r²SCAN run on Mg2GaSbN4 in Pmn21, gold replacing magnesium (AuMg), 1 out of 8 finished: a = 6.554 angstrom, b = 5.953 angstrom, c = 5.345 angstrom, ⟨d⟩ from the doped site to its 4 NNs = 2.271 angstrom, relative variation of the volume per atom = 1.534 %
MACE-MPA-0 (machine-learned potential) run on MgCoNi2C in P4/mmm, neutral Co-on-Mg antisite, 30-atom cell, from the pure elements finished: defect formation energy = 1.43 eV
r²SCAN+D3(BJ)-ATM run on pyrite-type RhO2 finished: mean density of states in a window of roughly ±0.4 eV centred on E_F = 0.650 states/eV per atom
r²SCAN+SOC run on ScTl2BiS4 in P2/m, cadmium replacing bismuth (CdBi), 1 out of 4 finished: ΔE_sub = -0.21 eV
HISS run on Zr2Ti3Ge4 in P21/c, (010) surface, 10.3 Å film finished: mean density of states in a window of roughly ±0.2 eV centred on E_F = 0.464 states/eV per atom
SOGGA run on Sc2IrAg in P4/mmm, lead replacing silver (PbAg), 1 out of 8 (remark: doubtful: it includes the strain energy of another functional's geometry) finished: ΔE_sub = 0.32 eV
LDA run on In2AlN2P in Imm2, (010) surface, 10.0 Å slab finished: vacuum work function = 4.09 eV
r²SCAN run on ordered BaSe0.5Te0.5 in P4/mmm, neutral tellurium monovacancy (VTe), 32 atoms/cell finished: average outward breathing displacement of the defect's nearest neighbours = -0.048 angstrom, largest displacement of a host atom = 0.050 angstrom
PBEsol run on PdPtNi3GeSi3 in Pm finished: reflectivity at 589 nm = 58.70 %, refractive index at 589 nm = 2.953, extinction coefficient k at 589 nm = 3.602, refractive index at 193 nm = 1.802, extinction coefficient k at 193 nm = 2.386
r²SCAN run on Nb8Zn2C4AsP in Imm2 finished: E_form = -0.66 eV atom⁻¹
PBEsol run on CsRbPdH4 in I-4m2 finished: low-frequency dielectric constant = 6.6
r²SCAN+SOC run on MgHf2C in R-3m, boron replacing carbon (BC), 1 out of 13 finished: mean density of states in a window of roughly ±0.4 eV centred on E_F = 0.420 states/eV per atom
PBEsol run on 15R-ZnS in R3m, As substituting for S (site 1 of 5), 1 in 15 finished: calculated largest energy gap near the Fermi level = 1.680 eV, calculated HOMO-LUMO gap = 0.000 eV; vs experiment: undoped ZnS (phase not stated): band gap 3.7 eV (bulk)
LDA run on NdN in Fm-3m, (110) surface, 8.8 Å slab (remark: doubtful: it includes the strain energy of another functional's geometry) finished: surface energy per unit area = 1.73 J m-2
r²SCAN run on RhPtPdSn in Pmmm, neutral platinum antisite on the tin site (PtSn), 32 atoms/cell finished: average outward breathing displacement of the defect's nearest neighbours = -0.019 angstrom, largest displacement of a host atom = 0.048 angstrom
HSE06 run on Gd2Si2O7 in C2/m, indium replacing silicon (InSi), 1 out of 6 finished: net spin magnetic moment per cell = 41 μB, largest atomic spin magnetic moment = 6.915 μB
HSE06 run on LiYPo2 in R-3m, (11-20) surface, 13.1 Å slab finished: surface energy per unit area = 0.52 J m-2
PBEsol run on Ce4N2Se3, film with its surfaces parallel to the (110) planes, around 8 angstroms thick, outermost selenium swapped out for sulfur finished: nearest-neighbor distance averaged over all atoms = 2.421 angstrom, thickness t measured between outermost atomic centres = 7.255 angstrom, first-neighbor distance from a substitutional site to the film's host atoms = 2.780 angstrom
PBEsol run on V6PtGa in Pm-3, aluminum replacing gallium (Al_{Ga}), 1 out of 4 finished: ΔE_sub = 0.19 eV
r²SCAN run on CuAl7 in P4/mmm, silver replacing copper (AgCu), 1 out of 8 finished: a = 3.970 angstrom, c = 7.811 angstrom, ⟨d⟩ from the doped site to its 12 NNs = 2.815 angstrom, relative variation of the volume per atom = 0.732 %
PBEsol+DMFT run on Sc2TaNbGe2, film with its surfaces parallel to the (001) planes, around 15 angstroms thick, outermost scandium swapped out for zirconium finished: highest long-lived on-site d-electron moment in the paramagnetic (PM) phase = 0.096 μB, maximum instantaneous local moment of a d shell = 1.700 μB, m*/m_band = 1.016
WC run on wurtzite GaP, tantalum replacing gallium (TaGa), 1 out of 18 finished: net spin magnetic moment per cell = 2 μB, largest atomic spin magnetic moment = 0.957 μB
r²SCAN run on Y2C3N6 in P-1, Rh substituting for Y, 1 in 6 finished: a = 3.662 angstrom, b = 5.191 angstrom, c = 7.485 angstrom, relative variation of the volume per atom = -2.697 %
r²SCAN run on ordered Rb0.5Li0.5Cl in P4/nmm, (100) surface, 11.8 Å slab finished: VBM depth below vacuum = 6.72 eV
vdW-DF2 run on SrNbNO2 in I4cm, (100) surface, 5.5 Å slab (remark: doubtful: it includes the strain energy of another functional's geometry) finished: surface energy per unit area = 1.12 J m-2
HSEsol run on BaCaF2 in R-3m, (10-10) surface, 7.5 Å film (remark: doubtful: it includes the strain energy of another functional's geometry) finished: surface energy per unit area = 0.51 J m-2
MACE-MPA-0 (machine-learned potential) run on 2H-ScCuO2 in P63/mmc, Si substituting for O, 1 in 16 finished: ΔE_sub = 6.28 eV
LDA run on NiAgCuAl4 in Pm (remark: doubtful: it includes the strain energy of another functional's geometry) finished: E_form = -0.15 eV atom⁻¹
r²SCAN run on Zr6GeSb2 in P-62m, (10-10) surface, 13.0 Å slab finished: nearest-neighbor distance averaged over all atoms = 2.834 angstrom, z_max − z_min of the slab's atomic positions = 11.22 angstrom, minimum interatomic distance = 2.714 angstrom
HSE06 run on Zn6Te5S in P31m finished: mass density = 5.387 g/cc, nearest-neighbor distance averaged over all atoms = 2.531 angstrom, a = 7.360 angstrom, c = 6.981 angstrom, Te–neighbour distance averaged over the 4 closest atoms = 2.656 angstrom, S–neighbour distance averaged over the 4 closest atoms = 2.387 angstrom
SOGGA run on CsYCdBr6 in P312 finished: direction-averaged optical dielectric constant = 3.007, directionally averaged long-wavelength refractive index = 1.734, Δn (n_e − n_o) = -0.146
OFR2 run on HfBi2 in P4/nmm (remark: doubtful) finished: mean density of states in a window of roughly ±0.4 eV centred on E_F = 0.349 states/eV per atom